Calculated properties

| compound | symmetry | case | functional | remark | surface energy [J/m2] |
|---|---|---|---|---|---|
| (10-10)-oriented MgCN2 surface | R-3m, #166 | 7.5 Å thin film | MACE-MPA-0 (machine-learned potential) | - | 1.22 |
| (100)-oriented Ag2Al surface | P4/nmm, #129 | 10.0 Å thin film | AM05 | doubtful: it includes the strain energy of another functional's geometry | 1.24 |
| (110)-oriented Fe3PtNi2 surface | P4/mmm, #123 | 3.6 Å thin film | GGA-PBEsol | - | 2.54 |
| (110)-oriented SrHN surface | I4mm, #107 | 13.2 Å thin film | PET-MAD-S 1.6+D3(BJ) (machine-learned potential) | - | 0.34 |
| RuCuAl3 | I4mm | (110) surface, 8.8 Å film | GGA-PBEsol | - | 1.43 |
| (100)-oriented ordered Ba0.8Ca0.2F2 surface | I4/m, #87 | 9.5 Å thin film | PET-MAD-S 1.6 (machine-learned potential) | - | 1.00 |
| (101)-oriented Fe5Co3Pt2 surface | P4/mmm, #123 | 10.8 Å thin film | HSE06 | doubtful: it includes the strain energy of another functional's geometry | 2.32 |
| (0001)-oriented Au2Bi3 surface | P63/mmc, #194 | 20.0 Å thin film | MACE-MPA-0 (machine-learned potential) | - | 0.29 |